First-principles data

According to r2SCAN+rVV10 with HSE06 band edges, Fm-3m Cu(100) on P4/nmm LaSF(101), fit 3 (remark: this method failed a lab check: a barrier's change between two metals on one substrate) has an electron injection barrier of 0.0210 eV and a hole injection barrier of 2.33 eV.
According to r2SCAN+rVV10 with HSE06 band edges, face-centered cubic Pt(110) on top of orthorhombic Pb3O4(100) (remark: this method failed a lab check: a barrier's change between two metals on one substrate) has an electron injection barrier of 0.426 eV and a hole injection barrier of 1.32 eV.
At the r2SCAN+rVV10 with HSE06 band edges level, D8m W5Si3(100) on top of rhombohedral Fe2O3(10-11) (remark: this method failed a lab check: a barrier's change between two metals on one substrate) shows an electron injection barrier of 1.15 eV and a hole injection barrier of 2.30 eV.
According to r2SCAN+rVV10 with HSE06 band edges, hexagonal HfB2(10-11) on top of cubic SrTiO3(110) (remark: this method failed a lab check: a barrier's change between two metals on one substrate) has an electron injection barrier of 0.0971 eV and a hole injection barrier of 3.24 eV.